First-principles data

crystal & space group & method & L* & CIE a* & b* (CIELAB color) & chroma C* \\
\hline
Mo3PtB3 & Cmcm & r2SCAN & 82 & 0.00 & 6 & 6 \\